Simulation summary

Within r2SCAN+rVV10, monoclinic Se$_{10}$I$_{2}$ in C2, no. 5 is found to have a net magnetic moment μ of 0.00 Bohr magnetons per atom.

Within r²SCAN, trigonal (SeCl$_{3}$)(SO$_{3}$Cl) in P$\bar{3}$, no. 147 is found to have a mass density of 2.33 g cm⁻³, an energy relative to competing phases of 39 meV/atom and a cohesive energy per atom of 2.84 eV/atom.

monoclinic lithium cobalt silicate in Pc, no. 7 (double counting: following, kelvin: 600) was studied in PBEsol+DMFT at 600 K, paramagnetic, where its PM-phase electronic gap within DMFT equals 5.1 eV, its maximum persistent local moment μ$_{loc}$ (one Cartesian component, paramagnetic DMFT) equals 2.9 Bohr magnetons and its maximum instantaneous local moment along a single axis (DMFT) equals 2.89 Bohr magnetons.

Within r2SCAN+rVV10, YBiO2I2 in P4mm is found to have a formation energy of -2.06 eV/atom.

Within r²SCAN, cubic ThPtGe in F$\bar{4}$3m, no. 216 is found to have a mass density of 11.43 g cm⁻³ and a cohesive energy per atom of 6.25 eV/atom.

tetragonal YbU$_{2}$ON$_{2}$ in I4/mmm, no. 139 was studied in PBEsol, Reuss's bound at 300 K, where its PBEsol Reuss bulk modulus K$_{R}$ at 300 K equals 186.4 GPa.

Within r²SCAN, ScTiNiB6 in Pmma is found to have a formation energy of -0.75 eV/atom.

Within r2SCAN+rVV10, cubic BiXeBr$_{3}$ in I4$_{1}$32, no. 214 is found to have a V/N of 39.3 Å^3/atom.

Within r2SCAN+rVV10, rhombohedral ZnSi(OH)$_{6}$ in R3, no. 146 is found to have a V/N of 6.9 Å^3/atom.

Within r²SCAN, monoclinic Na$_{2}$BeGeO$_{4}$ in Pc, no. 7 is found to have a V/N of 11.3 Å^3/atom.

Within r²SCAN, LaCo3Cu2 in P6/mmm is found to have a net magnetic moment μ of 0.00 Bohr magnetons per atom.

NdCo4B in #191 was studied in r²SCAN (remark: 4f moments left out; the magnetic order is undecided), where its largest atom-resolved magnetic moment equals 1.97 Bohr magnetons and its volume magnetization μ$_{0M}$ equals 0.67 T. When it is measured, the ordered moment is 2 μB (for Nd, 2 K, 1b site) and the saturation moment per atom is 0.967 μB.